1. NiWMoAl (F-43m): PBE stiffness matrix element C44 75.61 GPa, directionally averaged bare plasma frequency 4.204 eV, orientation-averaged ρλ product 10.00 10⁻¹⁶ Ω m², Voigt-Reuss-Hill Poisson ratio ν_VRH 0.395, longitudinal wave speed c_L in a polycrystal 5.069 km/s, polycrystalline shear wave velocity 2.115 km/s
2. Ba2ScTaO6 (P4/mmm, #123): PET-OMat-S (machine-learned potential) stiffness matrix element C44 87.41 GPa, Voigt-Reuss-Hill Poisson ratio ν_VRH 0.236, longitudinal wave speed c_L in a polycrystal 6.182 km/s, polycrystalline shear wave velocity 3.636 km/s, Debye temperature from elastic constants 493.0 K
3. In2CuSn3 (P6_3/mmc, #194): MACE-MPA-0 (machine-learned potential) stiffness matrix element C44 13.82 GPa, Voigt-Reuss-Hill Poisson ratio ν_VRH 0.381, longitudinal wave speed c_L in a polycrystal 2.898 km/s, polycrystalline shear wave velocity 1.270 km/s, Debye temperature from elastic constants 143.6 K
4. NbSiC2 (P63mc): PET-OMat-S (machine-learned potential) stiffness matrix element C44 50.93 GPa